Simulation summary

compound & space group & case & method & result \\
\hline
HgB4O7 & Pmn21 & (100) surface & r²SCAN & surface formation energy 0.9 J m⁻² \\
Li$_3$Ti$_3$V$_5$Co$_8$Si$_8$ & R3m, no. 160 & - & TASK & calculated TASK lowest direct band gap minus fundamental band gap 0.00 eV \\
Co$_{18}$Ni$_{14}$IrCu$_8$Au$_2$ & R$\bar{3}$m, no. 166 & - & r²SCAN & enthalpy of formation 0.0 eV per atom \\
CaBe2Ge2-type LaIr$_2$Si$_2$ & - & - & r²SCAN & magnetic moment per atom 0.0 μB per atom \\